| Compound | Space group | Theory | Result |
|---|---|---|---|
| Ca1 Ga2 La1 | Amm2, #38 | r²SCAN | mean Bader basin volume (Ca) 16.1 Å³; mean Bader basin volume (La) 27.4 Å³; mean Bader basin volume (Ga) 32.8 Å³ |
| Ag2 Br8 Th1 | C2/m, #12 | r2SCAN+rVV10 | nearest neighbours (Br–Br) 2.35 Å; nearest neighbours (Ag–Br) 2.62 Å; nearest neighbours (Th–Br) 2.84 Å |
| P2 Pa1 | P4/nmm, #129 | r²SCAN | mean Bader charge (Pa) 1.92 e; mean Bader charge (P) -0.96 e |
| Mn1 O7 Sb1 Y2 | Imma, #74 | r2SCAN+U | volume 12.2 Å³ per atom |